Simulation summary

1. fourth transition state in the aqueous cleavage of the Si-Si bond of SiF3-Si(OH)3 (a cluster model of silicon) by F⁻, 3 further explicit waters, etchant at 1 mol/L, associative path; at this point: Si-O forms and H transfer: ωB97M-V/SMD//B3LYP-D4 charge of the central Si in Knizia's intrinsic atomic orbital scheme 2.03 e, IAO charge on the leaving Si 0.85 e, Wiberg bond order of the Si–O bond being formed 0.07
2. third transition state for Si–Ge bond cleavage in Si(GeH3)(OH)2-GeH3 (SiGe cluster model) by HF in water, 2 further explicit waters, etchant at 1 mol/L, associative path; at this point: 2 H transfers: ωB97M-V/SMD//B3LYP-D4 charge of the central Si in Knizia's intrinsic atomic orbital scheme 1.61 e, IAO charge on the leaving Ge -0.22 e